Computed values

We ran r2SCAN on Fe14GaSi (No. 123) and found that its site moments (Ga) is -0.14 μB and its site moments (Si) is -0.16 μB.
When TaNiRuPt (No. 47) is calculated with r2SCAN, the site moments (Ta) is -0.08 μB, the site moments (Ni) is 0.49 μB, the site moments (Ru) is 0.28 μB and the site moments (Pt) is 0.12 μB.
We ran r2SCAN on Ti2Fe5AlB2 (No. 127) and found that its site moments (Ti) is -0.55 μB, its site moments (Al) is -0.04 μB and its site moments (B) is -0.10 μB.
We ran r2SCAN on MgTaCo4 (No. 216) and found that its site moments (Mg) is -0.05 μB, its site moments (Ta) is -0.41 μB and its site moments (Co) is 1.54 μB.